H-terminated Si(001)-(2×1) with rebonded SB steps, reaction BCl3(g) + H* → BCl2* + HCl(g) (exchange with a surface group; the two bonds swap partners) at a surface Si atom that is rebonded to a step, 4.73 nm² supercell / r2SCAN+rVV10 (remark: not checked against measurements) / ΔE_ads before reaction (negative if bound) -0.29 eV / net reaction energy including product desorption, from separated reactants to separated products 0.69 eV / pre-desorption reaction energy, from separated reactants to adsorbed products 0.43 eV / desorption energy of the volatile product 0.26 eV
non-crystalline In–Ga–Zn oxide with [In]:[Ga]:[Zn] = 10:1:1, In atom (neighbours O at 2.00, 2.10, 2.20, 2.22 and 2.30 Å; nearest metal In at 3.18 Å; 2.34 Å from the defect) at an O vacancy (charge +1; the missing O was bonded to 3 In and 1 Ga; nearest metals Ga at 1.9 Å, In at 2.3 Å, In at 2.5 Å, In at 2.8 Å and In at 3.5 Å) / LAK on r2SCAN geometries (remark: a learned potential made the glass; this form is never the stable one in HSE06) / integrated s spin density within the atom's PAW sphere 0.003 electrons / α minus β p-electron population in the atom's PAW sphere 0.014 electrons / local d spin magnetization in the PAW sphere 0.010 electrons